Computed values

r2SCAN+rVV10 run on non-crystalline Al2O3 with 7.2 F atoms per square nanometre, reaction Al* + TMEDA(g) → Al(TMEDA)* (TMEDA = tetramethylethylenediamine) at a top Al atom (originally bonded to 2 O and 2 F), 1.11 nm² cell (remark: not checked against measurements; one patch of a glass that a learned potential made; the surface is metastable, as it has a lower form) finished: reaction energy for uptake of the ligand = -2.18 eV
HSE06-D3(BJ)//r2SCAN+rVV10 run on α-phase AlF3(11-20), reaction Al* + F* + SiCl4(g) → AlCl* + SiFCl3(g) at a top Al atom (originally bonded to 5 F), 1.39 nm² cell (remark: not checked against measurements) finished: reaction energy for uptake of the ligand = -0.25 eV
rev-vdW-DF2//r2SCAN+rVV10 run on non-crystalline HfO2 with 6.7 F atoms per square nanometre, reaction Hf(OCH3)* + F* + CH3OH(g) → Hf(OCH3)2* + HF(g) at a top Hf atom (originally bonded to 5 F and 1 O), 1.19 nm² cell (remark: not checked against measurements; one patch of a glass that a learned potential made; the surface is metastable, as it has a lower form) finished: reaction energy for uptake of the ligand = 0.04 eV